hexagonal indium zinc sulfide [P-3m1], lead at the indium position (6-fold site), 1/12 substitution
functional: DD-RSH-CAM
largest spin moment on one atom: 0.179 μB